Calculated properties

Task: estimate the PBEsol result for AuAg₃La₄ (P4/mmm, tetragonal) (pressurized to 2 GPa).
Answer: density of states within about 0.2 eV of the Fermi level 1.068 states/eV per atom

Q: What does HSE06 give for face-centered cubic Rh (+2% axial strain along [110] at fixed cross-section)?
A: The density of states within about 0.2 eV of the Fermi level is 0.917 states/eV per atom and the mean Fermi velocity is 7.734 10⁵ m/s.